First-principles data

r2SCAN+rVV10 predicts that initially bare Si0.5Ge0.5(100)-p(2×2) with buckled dimers after adsorption of 4.9 HF per nm² (periodic surface cell, 1.23 nm² in area) (remark: a rebuilt layer, which a real surface needn't reach; one random arrangement of the alloy) has a mean Bader charge after the modification (surface Ge bonded to 1 H of the added atoms) of 0.26 e.
r2SCAN+rVV10 gives GaN(0001), with OH on three in four of the top Ga atoms and H2O on the rest, after adsorbing 7.6 HCl per nm² (1.05 nm² cell) (remark: a rebuilt layer, which a real surface needn't reach; the polar slab has an unscreened field; the starting surface has a lower form) a mean Bader charge after the modification (surface N bonded to 1 H of the added atoms) of -1.50 e, a mean length of the intact back bonds to Ga before the modification (surface N bonded to 1 H of the added atoms) of 1.937 Å and a mean length of the intact back bonds to Ga after the modification (surface N bonded to 1 H of the added atoms) of 1.940 Å.